Lu3Ru2Ge3 (space group Cmcm), r2SCAN structure, axes a < b < c / LAK / mean Fermi velocity v_F: 3.71 ×10⁵ m/s
orthorhombic B₂OsSc (space group #62), r2SCAN structure, axes b < a < c / LAK / mean Fermi velocity v_F: 2.68 ×10⁵ m/s
orthorhombic CaMgPb (space group #62), r2SCAN structure, axes b < a < c / PBEsol (remark: its Fermi surface is small, so slight doping could change this greatly) / mean Fermi velocity v_F: 3.01 ×10⁵ m/s
NaTl-type CdLi, r2SCAN structure / LAK / mean Fermi velocity v_F: 11.9 ×10⁵ m/s